Simulation summary

r²SCAN run on ThCo (Pm-3m) finished: ΔHf = -0.03 eV per atom
HSE06 run on CaIrO3-type Fe2O3 finished: computed bandgap energy = 2.35 eV [observed: Fe2O3 (hematite, R-3c): band gap = 2.2 eV]